Calculated properties

r²SCAN+D3(BJ) run on Bi4Sb2Te9 [C2/m] finished: calculated smallest direct gap = 0.604 eV